DFT results

Compound, Symmetry, System, Method, Remark, Result
RuAl2, I4/mmm, "Be substituting for Al, 1 in 18", hybrid DFT (HSE06), doubtful: it includes the strain energy of another functional's geometry, substitutional energy 0.99 eV
monoclinic Cd2 Pb1 Se3, C2/c, "(010) slab, 6.2 Å film", HSE12, -, theoretical smallest valence-to-conduction band gap at the same k-point 1.275 eV
ilmenite-type NiTiO₃, -, "Al dopant on a Ti site (Al(Ti)), 1 in 8", r2SCAN+rVV10, not the ground state, M_tot per cell 15 μB; largest local magnetic moment (spin contribution) 1.630 μB
tetragonal Cu1 Mn1 Ni2, I4/mmm, "(100) slab, 5.4 Å film", hybrid DFT (HSE06), doubtful: it includes the strain energy of another functional's geometry, surface energy γ 1.56 J m-2
monoclinic Ca5 O6 V1, C2/m, "neutral Ca vacancy (Vac(Ca)) (site 2 of 3), 36-atom cell", hybrid DFT (HSE06), not the ground state; doubtful, theoretical largest energy gap near the Fermi level 2.482 eV
LiNbTe2, P63/mmc, "neutral Te-on-Li antisite, 32-atom cell", DFT-PBEsol, -, "avg. 1NN radial relaxation around the defect (+ outward, − inward) 0.213 angstrom; max. displacement of host atoms 0.220 angstrom"
tetragonal O4 Sn1 Sr2, P4₂/ncm, "Mn dopant on a Sn site (Mn(Sn)), 1 in 4", DFT (r2SCAN), doubtful, substitutional energy -0.72 eV
triclinic S2 Se1 Sn3 Te1, P1̄, -, DFT (LDA), doubtful: it includes the strain energy of another functional's geometry, enthalpy of formation -0.40 eV per atom